| Compound | Space group | System | Functional | Remark | Result |
|---|---|---|---|---|---|
| β-Si3N4(0001) at surface densities of 6.0 F nm⁻² and 6.0 NH nm⁻² | - | etch step (*N)2SiF2 + FNO(g) → (*N)SiF3 + *N(NO) (FNO breaking the Si-N back bond; once the site has reacted with 1 HF; the site also has a dative bond to *NH2), 1.50 nm² cell | transition-state theory on RPBE//r²SCAN+rVV10 | r2SCAN+rVV10 missed its lab check on barriers; a lower path may exist | log₁₀[r(1 Torr, 25 °C)/s⁻¹] for reaction from the gas phase (r per free site) -21.0; log₁₀[r(1 Torr, 250 °C)/s⁻¹] for reaction from the gas phase (r per free site) -11.7; log₁₀[r(1 Torr, 600 °C)/s⁻¹] for reaction from the gas phase (r per free site) -6.5 |
| zinc-blende InAs | F-43m | Mn on In's site, charge -1, 5 unpaired electrons, no free-carrier scattering, 1e20 defects/cm³ | HSE06 (partly with r²SCAN force constants) + T-matrix and Boltzmann transport | the same calculation in r2SCAN missed its lab check on dopants that give free carriers; the defect's scattering is probably a little low; leaves out scattering by the defect's spin or reorientation; the change in the bonds probably reaches beyond the atoms calculated | average phonon-defect relaxation rate 1/τ at 0.5 THz, force-constant change only 0.037 ns⁻¹; average phonon-defect relaxation rate 1/τ at 1 THz, force-constant change only 1.1 ns⁻¹; average phonon-defect relaxation rate 1/τ at 1.5 THz, force-constant change only 12 ns⁻¹; average phonon-defect relaxation rate 1/τ at 2 THz, force-constant change only 13 ns⁻¹ |
| amorphous In-Zn oxide (In:Zn = 2:1) | - | O atom (bonded to 2 In and 2 Zn; 3.85 Å from the defect) at interstitial H (charge +1; as a hydroxyl; nearest metals Zn at 2.4 Å, In at 2.6 Å, In at 2.7 Å, In at 2.7 Å and Zn at 3.0 Å) | r²SCAN | such values missed their lab check; a learned potential made the glass; includes a lasting rearrangement of the glass | ¹⁷O quadrupolar coupling constant C_Q -3.15 MHz; electric field gradient asymmetry parameter 0.41 |
| 4H-SiC | P63mc, no. 186 | Fe_C center, 4H polytype, quasi-cubic (k) C site, charge +1, 1 unpaired electron, Fe relaxed off the site, like an interstitial beside a vacancy, no free-carrier scattering, 1e20 defects/cm³, averaged over directions | r²SCAN + T-matrix and Boltzmann transport | this method missed its lab check on dopants that give free carriers; leaves out scattering by the defect's spin or reorientation; may not be converged in the phonon mesh | LTC at 300 K with the defect modelled solely by its mass difference ΔM 237 W/(m K) |
| pristine Al(111) | - | band of the Mo-F stretch of F bonded to Al and Mo (the 3rd highest in wavenumber of 3 such; one mode per cell) at the reacting site after the step MoF6 → MoF5* + F*, 1.1 nm² cell | rev-vdW-DF2 | such values missed their lab check in r2SCAN+rVV10; the product may have lower forms | harmonic wavenumber 301 cm-1 |
| clean wz-ZnO(10-10) surface | - | ordered monolayer of the carboxylic acid C3H6O2 (R-COOH → RCOO* + H*, R = ethyl, H* on a surface anion), 4.47 molecules per nm², 3 per cell | r²SCAN+rVV10 on rev-vdW-DF2 geometries | not checked against measurements | monolayer formation energy per molecule from the uncoated substrate and the vapor (negative values favorable) -2.26 eV |
| Mo3Al | Pm-3n, no. 223 | Co_Mo center | r²SCAN | not checked against measurements | solution energy of Co relative to bulk Co and bulk Mo 1.24 eV |
| bare θ-TaN(0001), ending in Ta | - | Mo atom (in Cl2Mo; bonded to 2 Cl, and to 3 Ta of the surface) of reacted MoCl5 (split into Cl2Mo (on Ta) and 3 × Cl (on Ta)), coverage 1.12 per nm² | RPBE ΔSCF on r²SCAN+rVV10 geometries | its lab check passed, but had no case like this; the surface is metastable, as it has a lower form; its calibration, in a metal, may not carry over; other products may be lower; less sure for a transition metal in a compound | Mo 3d5/2 binding energy (referenced to the Fermi level, calibrated to one measured line) 227.24 eV |
| the gas-phase dissociative ionization e⁻ + WO2(NEt2)2 → WO2(NEt2)⁺ (rearranged) + NEt2 + 2 e⁻ | - | - | r²SCAN-D4//ωB97X-D3(BJ) | not checked against measurements | thermodynamic energy threshold E_thr at 0 K 11.49 eV |
| abstraction Ga(CH3)3(g) + O(g) → Ga(CH2)(CH3)2(g) + OH(g) | - | - | r²SCAN-D4//ωB97X-D3(BJ) | the same calculation in ωB97M-V missed its lab check on activation energies; the saddle lies below the separated products | Δ‡H at 298 K (triplet PES, referenced to separated reactants) -103.4 kJ mol⁻¹ |
| amorphous In-Ga-Zn oxide (In:Ga:Zn = 10:1:1) | - | In atom (bonded to 6 O at 2.01 to 2.56 Å), defect-free, quenched sample 7 | LAK on r²SCAN geometries | such values missed their lab check, which had only other elements; a learned potential made the glass | C_Q (e²qQ/h) of ¹¹⁵In -335 MHz |
| Co_Al substitutional defect at the coincidence-site interface of NiAl(110) and cubic (3C) SiC(111) with Si termination | - | one solute atom per 1.16 nm², matched at 10:14 surface cells, rotated by 10.9°, SiC strained by 1.4% and -0.6% | GGA-PBEsol | not checked against measurements; an idealized interface, with no sites tried inside the SiC | lowest segregation energy, referenced to a substitutional site in bulk NiAl (negative values favour segregation) -0.33 eV |
| C | Fd-3m | Be on C's site next to O on C's site, charge +1, spin 1/2, about Cs symmetry, nucleus: C with 4 C at 1.53 to 1.56 Å, 2.42 Å from the atom with the most spin, mean of 2 alike | r²SCAN on HSE06 geometries | - | N↑ − N↓ in the atom's Voronoi cell 0.033 electrons |
| BCl3-adsorbed fluorinated α-Al2O3(0001) slab with 5.1 terminal and 5.1 bridging F per nm² | - | coverage 0.73 per nm², intact | r²SCAN+rVV10 | at best metastable, as a reacted form is lower in r2SCAN+rVV10 | deformation energy of the surface 0.92 eV; adsorbate strain energy (distortion/interaction analysis) 1.10 eV; interaction energy between the deformed adsorbate and the deformed surface -2.53 eV; ΔE_c,nl on adsorption (nonlocal dispersion term) -0.32 eV; zero-point energy change upon adsorption (ΔZPE) 0.03 eV; maximum harmonic frequency of the adsorbate 948 cm-1 |
| interstitial Cl in amorphous InGaZnO4 of low density (4.75 g/cm³) | - | at a site where it rests at charge -1 as a chloride ion, with Cl bonded to Zn at 2.36 Å, In at 2.50 Å, Fermi level at the conduction band minimum, against ½Cl2 | HSE | a learned potential made the glass; not checked against measurements; one site in one model | defect formation energy E^f[X^q] for q = -1 -2.59 eV |
| third transition state in the aqueous oxidation of the Si-H bond of Si(CH3)3-H (a cluster model of hydrogen-rich SiC or SiCO) by HO2⁻ | - | 3 further explicit waters, etchant at 1 mol/L, multistep oxidation; at this point: H-O forms and O-O breaks | ωB97M-V/SMD//B3LYP-D4 | - | IAO atomic charge at the Si centre 1.59 e; partial charge on the leaving hydrogen from intrinsic atomic orbital analysis -0.59 e |
| near-interface Ga-O bond in amorphous SiO2/β-Ga2O3(-201) | - | 0.0 Å into the β-Ga2O3 from interface 1, total charge 0, reaction: Ga-O + NH3 → Ga-NH2 + H-O | HSE | one path at one site in one model; an end point may not be fully relaxed; more than one step, with one saddle converged; the path dips below its start; not checked against measurements | barrier for the forward reaction 0.69 eV |
| α-cristobalite SiO2(101) slab bearing 4.9 single silanols (≡Si-OH) per square nanometer of surface | - | band of the bend of OH bonded to Ge (the lower in wavenumber of 2 such; one mode per cell) at the reacting site after the step Ge-O-H* + Hf(NMe2)4 → Ge-O-Hf(NMe2)3* + HNMe2 (earlier: GeCl4 binds at O-H and loses Cl as HCl, then H2O replaces the grafted group's Cl with OH, releasing HCl (three times)), 1.6 nm² cell | GGA-PBEsol | such values missed their lab check in r2SCAN+rVV10; the product may have lower forms | harmonic wavenumber 1269 cm-1 |
| [Ru(C2H8N2)(OH)(H2O)3]⁺ cation in water | - | octahedral, singlet, ligand bound by 2 amine N; ligand, in any protonation state: ethylenediamine | B3LYP-D4/C-PCM with no outer waters | - | max. harmonic vib. freq. 3823 cm-1 |
| the reaction H2O* → OH* + H* on Al-terminated NiAl(100) | - | - | rev-vdW-DF2 | this method missed its lab check | intrinsic activation energy of the surface step, from the adsorbed reactant 0.27 eV; E_a,app (from the gas-phase reactant) -0.60 eV |
| reaction Ni(acac)2(g) + 6 Zn(C2H5)2(g) → Ni(s) + 6 Zn(g) + 15 C2H4(g) + 4 CO(g) + 7 H2(g) | - | acac: acetylacetonate | optB88-vdW//rev-vdW-DF2 | this method missed its lab check, putting depositions too far uphill | E_elec(products) − E_elec(reactants) 18.55 eV; thermodynamic driving force as ΔG of reaction at 200 °C, each gas at 1 bar 0.24 eV; thermodynamic driving force as ΔG of reaction at 300 °C, each gas at 1 bar -3.08 eV; thermodynamic driving force as ΔG of reaction at 400 °C, each gas at 1 bar -6.37 eV |
| BN | F-43m, no. 216 | C_B–V_B center, charge -1, spin 1/2, about Cs symmetry, nucleus: B with 4 N at 1.51 to 1.59 Å, 1.51 Å from the atom with the most spin | PBEsol on HSE06 geometries | - | ¹¹B Fermi contact term A_iso -11.5 MHz; axial part b of the boron-11 hyperfine tensor (where A∥ = a + 2b) 1.88 MHz; ¹¹B nuclear quadrupole coupling eQV_zz/h 0.52 MHz; N↑ − N↓ in the atom's Voronoi cell -0.002 electrons |
| unmodified anatase TiO2(001) | - | etch step *TiBr3 + HBr(g) → *TiBr3-Br + H (on 1 O), where Br is shared with Ti (HBr splitting its H-Br bond; once the site has reacted with 3 HBr), 1.28 nm² cell | rev-vdW-DF2//r²SCAN+rVV10 | not checked against measurements; other bonds change too; the product isn't quite the equation's; the surface is metastable, as it has a lower form | ΔE_rxn (separated reactants → product) -0.75 eV |
| P vacancy with added H near the interface of pseudomorphic In0.5Ga0.5As on InP(001) | - | 2.3 Å into the InP from interface 1 | HISS | one site in one model; shallow levels aren't counted | most stable defect charge state with the Fermi energy at the valence-band maximum of In0.5Ga0.5As 2 e; stable defect charge state at E_F = E_C of In0.5Ga0.5As 0.00 e |
| regular Si-N bond near the nitridated SiO2/4H-SiC interface on either polar face of 4H-SiC | - | 0.3 Å into the amorphous SiO2 from interface 1, the Si face, (0001), of 4H-SiC against nitrided SiO2, total charge 0, reaction: Si-N + HF → Si-F + H-N | RPBE | one path at one site in one model; an end point may not be fully relaxed; not checked against measurements | ΔE_FS vs. neutral site + HF(g) 1.68 eV |
| Ge–O bond cleavage in Ge(OH)3-OSiH3 (a cluster model of SiGe oxide) by aqueous HF2⁻ | - | 1 further explicit water, etchant at 1 mol/L, associative path | DLPNO-CCSD(T)/CBS//B3LYP-D4 plus ωB97M-V/SMD solvation | this method missed its lab check; with so few waters the separated reactants lie too high, so the etchant seems too reactive | Gibbs energy change ΔG for forming the prereaction complex from the separated reactants at 25 °C 11.5 kJ mol⁻¹; activation free energy from the separated reactants to the first transition state (Ge–F bond formation) at 25 °C 23.2 kJ mol⁻¹; ΔG of the adduct intermediate with respect to the separate reactants at 25 °C 16.4 kJ mol⁻¹; free energy of the second transition state (Ge–O bond breaking and hydrogen transfer) with respect to the isolated reactants at 25 °C 34.1 kJ mol⁻¹; Gibbs energy ΔG of the post-reactive complex relative to the reactants at infinite separation (25 °C) 0.5 kJ mol⁻¹ |
| Mo2C | Pbcn, no. 60 | V_C–O complex | PBEsol on rescaled r²SCAN geometries | not checked against measurements; the lowest interstitial has a host atom off its site, which may take a high barrier to reach; in the undisturbed crystal it would dissolve less, bind to vacancies more strongly and perhaps move faster | log10 of the vacancy concentration per host atom required to trap 50% of the O at 100 °C -20.5; log10 of the vacancy concentration per host atom required to trap 50% of the O at 400 °C -11.5; log10 of the vacancy concentration per host atom required to trap 50% of the O at 800 °C -7.4 |
| SiIOCH3(ads) → CH3O(ads) + SiI(ads) on ZrSi2(021) (Si termination, axis order c < a < b) | - | - | rev-vdW-DF2 | - | breaking O-Si bond distance at the TS 2.38 Å; rigid-slab imaginary frequency at the first-order saddle point, given as a positive number 32 cm-1; net Bader charge of the adsorbate at the transition state -0.90 e; zero-point energy contribution to the forward activation barrier -0.02 eV |
| O-O bond scission in adsorbed O2 to give 2 O* on Rh(111) precovered by 9.9 O nm⁻² | - | 1.01 nm² cell | harmonic transition-state theory on r²SCAN+rVV10//rev-vdW-DF2 | the same calculation in rev-vdW-DF2 missed its lab check on clean surfaces' barriers; the layer rearranges into a higher form than its reference, and a lower one may exist; the search may have missed a lower arrangement of the layer; the slab's lower magnetic state isn't used | log10(k_rev/s⁻¹) at 300 °C, per site at unit coverages -10.5 |
| CHCCC/RuAl(110) with mixed Al/Ru termination | - | - | optB88-vdW//rev-vdW-DF2 | the same calculation in rev-vdW-DF2 missed its lab check | formation energy w.r.t. CH4(g) + H2(g) 5.66 eV |
| HfSiO4 | I41/amd | F on O's site next to P on Si's site, charge -4, C1 symmetry, local vibrational mode: the highest of 3, mainly a stretch of O-P, in a phonon gap | PBEsol at r²SCAN's lattice | its lab check passed, but had no case like this | harmonic wavenumber 764 cm-1 |
| acid-hydrolytic breaking of the Si-H bond of Si(SiH3)2(OH)-H by H3O⁺ in water, a cluster representing silicon | - | 3 further explicit waters, etchant at 1 mol/L, direct path with no adduct | PBE0-D3(BJ)/SMD//B3LYP-D4 | this method missed its lab check; probably too high, as the hydronium must stay beside the bond | overall free-energy barrier ΔG‡ (25 °C, largest climb from the reactants or any earlier minimum) 108.3 kJ mol⁻¹; log10 k (Eyring, per bond, k in s⁻¹, 25 °C, 1 M etchant) -6.2 |